1. CoNi7Si2Ge2 [Pm], Ga substituting for Si (next to 10 Ni), 1 in 4: DFT (r2SCAN) substitutional energy 0.50 eV
2. CrN2 [P63/mmc]: HISS calculated maximum gap around the Fermi energy 0.259 eV, calculated E<sub>gap</sub> (HOMO-LUMO) 0.259 eV
3. TiTaRu2 [Cmmm], neutral Ta vacancy (next to 8 Ru, 4 Ta and 2 Ti), 24-atom cell: r2SCAN-L density of states within about 0.4 eV of the Fermi energy 0.455 states/eV per atom
4. Ag5Au3CuSn2 [Cm]: PET-OMat-S (machine-learned potential) elastic Debye temperature θ<sub>D</sub> 131.8 K
5. Ga<sub>2</sub>Te<sub>5</sub> [I4/m], substitutional W impurity at the Te site (4-fold site), 1/20 substitution: DFT-PBEsol total magnetization of the cell 4 Bohr magnetons, highest spin magnetic moment among all atomic sites 2.634 Bohr magnetons
6. Mn<sub>3</sub>FeNi<sub>2</sub> [P4/mmm], (110) surface, 4.0 Å thick film: DFT-PBEsol magnetization M 2.54 μB/atom
7. TiRh4Zn2Al [P4/mmm], Ta substituting for Ti, 1 in 4: DFT (r2SCAN) density of states within about 0.4 eV of the Fermi energy 0.213 states/eV per atom
8. WRh [Pmma], (100) surface, 13.2 Å thick film: r2SCAN+rVV10 electron work function 4.90 eV
9. Bi<sub>4</sub>Te<sub>4</sub>SeS [P2/m]: rev-vdW-DF2 cell volume per atom 32.3 Å³ per atom
10. NpRh<sub>2</sub>Ge<sub>2</sub> [I4/mmm], (100) surface, 4.0 Å thick film: DFT (LDA) electron work function 4.32 eV
11. Ba<sub>5</sub>Sr<sub>5</sub>Mg<sub>2</sub> [C2/m], neutral Ba monovacancy (next to 4 Ba and 8 Sr), supercell size: 36 atoms, reference: pure elements: DFT (r2SCAN) defect formation enthalpy ΔH<sub>f</sub> 1.03 eV
12. Sc<sub>3</sub>BiTe<sub>2</sub> [I4/mmm], (110) surface, 5.8 Å thick film: DFT-PBEsol electron work function 3.84 eV
13. Cu5Al2Si [I4/mmm]: DFT (r2SCAN) cell volume per atom 12.4 Å³ per atom
14. CrBr<sub>2</sub> [P4<sub>2</sub>/mnm]: r2SCAN+rVV10 highest spin magnetic moment among all atomic sites 3.721 Bohr magnetons
15. Ta<sub>2</sub>MoN<sub>3</sub> [Pmc2<sub>1</sub>], (110) surface, 8.2 Å thick film: DFT (r2SCAN) surface energy σ 2.33 J/m²
16. MgAl<sub>2</sub>S<sub>4</sub> [I-42m]: PET-OMat-S+D3(BJ) (machine-learned potential) formation energy per atom -1.27 eV per atom
17. SrAg5Al7 [Imm2]: DFT-PBEsol formation energy per atom -0.20 eV per atom
18. SrPd<sub>2</sub>InSi [P4/nmm]: hybrid DFT (HSE06) density of states within about 0.4 eV of the Fermi energy 0.438 states/eV per atom
19. TiMoN [P4/nmm], neutral Ti monovacancy, 24-atom supercell: WC density of states within about 0.4 eV of the Fermi energy 0.534 states/eV per atom
20. Ta<sub>3</sub>W<sub>2</sub>Ru [P4/mmm], substitutional Mn impurity at the W site, 1/8 substitution: hybrid DFT (HSE06) density of states within about 0.4 eV of the Fermi energy 0.372 states/eV per atom
21. CuZnAs [P-3m1], (0001) surface, 7.2 Å thick film: MVS density of states within about 0.2 eV of the Fermi energy 0.429 states/eV per atom
22. SrCaAuAsO<sub>6</sub> [Cm]: hybrid DFT (HSE06) avg. distance from Sr to its 8 NNs 2.604 Å, avg. distance from Ca to its 8 NNs 2.560 Å
23. Hf<sub>2</sub>Pt<sub>9</sub>Pd [P4/mmm], neutral C in an interstitial position, supercell size: 24 atoms, reference: pure elements: r2SCAN-L (remark: doubtful: it includes the strain energy of another functional's geometry) defect formation enthalpy ΔH<sub>f</sub> 1.33 eV
24. CrTiHfN<sub>3</sub> [P3m1], neutral Ti monovacancy, supercell size: 24 atoms, reference: pure elements: LAK (remark: not the ground state; doubtful: it includes the strain energy of another functional's geometry) defect formation enthalpy ΔH<sub>f</sub> 1.92 eV